DFT results

With HSE06 hybrid DFT, we obtain for Cs2KHfOF5 (I4mm) a calculated band gap of 6.3 eV. Calculations on Zr3VC3N (R3m) with GGA-PBEsol yield a density of states within about 0.2 eV of the Fermi energy of 0.250 states/eV per atom, a Hill shear modulus of 182.7 GPa, a VRH Young's modulus of 443.4 GPa, an elastic constant C11 of 489.8 GPa, an elastic constant C12 of 128.5 GPa and an elastic constant C13 of 152.6 GPa. With r2SCAN meta-GGA, we obtain for WTiSi2 (Pmn21) an a-axis length of 3.982 Å, a cell length b of 6.026 Å, a unit-cell parameter c of 4.814 Å, a ρ of 8.277 g/cm^3, a ⟨dNN⟩ of 2.510 Å and a smallest first-neighbour distance of tungsten of 2.500 Å. Calculations on CdPb4S5 (I4/mmm) ([100] axis strained uniaxially by -2%) with GGA-PBEsol yield a strain energy per atom of 2.035 meV/atom and a σ_uniaxial (tensile > 0) of -1.270 GPa. Calculations on Pt5GaAs (P4/mmm) with TPSS yield a volume of 16 Å³/atom. Calculations on Mg2Hg3ZnS6 (P3m1) (under an applied pressure of 1 GPa) with GGA-PBEsol yield a CBM effective mass of 0.09 mₑ. With DFT-LDA, we obtain for Cs3Hg3P2 (R-3m) a calculated band gap of 0.0 eV. Calculations on Nb5Ga2C3 (R-3m) with r2SCAN meta-GGA yield a ρ of 7.712 g/cm^3, a ⟨dNN⟩ of 2.317 Å, an a-axis length of 3.129 Å, a unit-cell parameter c of 48.76 Å and an average distance from the Nb site to its first coordination shell of 2.201 Å. Calculations on LuGaO3 (C2/m) with mBJ yield a CBM effective mass of 0.46 mₑ. With PBEsol+DMFT, we obtain for Rh2Pt5 (C2/m) (-1% uniaxial strain along [100]) a largest local d moment surviving at long times in the paramagnet of 0.256 Bohr magnetons, a highest instantaneous on-site magnetic moment of the d electrons of 1.309 Bohr magnetons and a quasiparticle mass renormalisation of 1.119. With PET-OMat-S (machine-learned potential), we obtain for NbW4V5 (P4/mmm) (remark: without LO-TO splitting) a highest-frequency Γ mode without LO–TO splitting of 298 1/cm. Calculations on Ru5Pt2Ni (R-3m) with PBEsol+DMFT yield a largest local d moment surviving at long times in the paramagnet of 0.542 Bohr magnetons, a highest instantaneous on-site magnetic moment of the d electrons of 1.684 Bohr magnetons and a quasiparticle mass renormalisation of 1.466. With r2SCAN meta-GGA, we obtain for BeCu2SiS4 (Ama2) a CBM effective mass of 0.50 mₑ. Calculations on Cs4RbKAs2 (P-6m2) with TPSS (remark: doubtful: the gap is so narrow that the bands may be crossed or inverted) yield a calculated band gap of 0.1 eV. With GGA-PBEsol, we obtain for Cu5Ir (P4/mmm) an E_f of 0.1 eV per atom. With HSE06 hybrid DFT, we obtain for Fr2NiF6 (Fm-3m) a calculated band gap of 4.4 eV.